First-principles data

Sc3Ir2Sn (P4/mmm), (101) surface, 9.0 Å film by r2SCAN → mean distance to the nearest neighbour 2.720 Å, distance between the film's outermost nuclei 7.906 Å, shortest distance between two atoms 2.584 Å
h-boron nitride (P6_3/mmc), two-dimensional structure, 1 monolayer by r2SCAN+rVV10 → mean distance to the nearest neighbour 1.444 Å, height between the outermost atoms 0.000 Å, lattice constant a 2.501 Å
HfZrTa2Si2 (I4mm), (100) surface, 5.7 Å film by r2SCAN → mean distance to the nearest neighbour 2.688 Å, distance between the film's outermost nuclei 3.970 Å, shortest distance between two atoms 2.631 Å
Zr3PtNi2Zn3 (P-62m), (10-10) surface plane, d_slab = 6.0 Å by r2SCAN → mean distance to the nearest neighbour 2.524 Å, distance between the film's outermost nuclei 4.522 Å, shortest distance between two atoms 2.440 Å
BaAu4As2 (C2/m), (100) surface, 8.0 Å film by r2SCAN → mean distance to the nearest neighbour 2.641 Å, distance between the film's outermost nuclei 7.174 Å, shortest distance between two atoms 2.444 Å
CaLaNiCu (Amm2), (010) surface plane, d_slab = 3.9 Å by r2SCAN → mean distance to the nearest neighbour 2.646 Å, distance between the film's outermost nuclei 2.721 Å, shortest distance between two atoms 2.483 Å
La3Cr2N6 (I4/mmm), (101) surface plane, d_slab = 3.7 Å by PBEsol → mean distance to the nearest neighbour 1.996 Å, distance between the film's outermost nuclei 3.001 Å, shortest distance between two atoms 1.793 Å
ZrMo2SiC4 (P3m1), (11-20) surface plane, d_slab = 3.4 Å by r2SCAN → mean distance to the nearest neighbour 1.905 Å, distance between the film's outermost nuclei 2.041 Å, shortest distance between two atoms 1.804 Å
TaAu2Cu (P4mm), (110) surface plane, d_slab = 4.1 Å by r2SCAN → mean distance to the nearest neighbour 2.654 Å, distance between the film's outermost nuclei 2.269 Å, shortest distance between two atoms 2.586 Å
Zr4AlC2Sb (P-6m2), (11-20) surface, 8.3 Å film by r2SCAN → mean distance to the nearest neighbour 2.362 Å, distance between the film's outermost nuclei 7.822 Å, shortest distance between two atoms 2.157 Å
layered LiRhO2 (R-3m), (11-20) surface plane, d_slab = 7.6 Å by r2SCAN → mean distance to the nearest neighbour 2.011 Å, distance between the film's outermost nuclei 6.085 Å, shortest distance between two atoms 1.963 Å
CrRu3 (Pmmn), (100) surface, 8.4 Å film by r2SCAN → mean distance to the nearest neighbour 2.447 Å, distance between the film's outermost nuclei 6.213 Å, shortest distance between two atoms 2.404 Å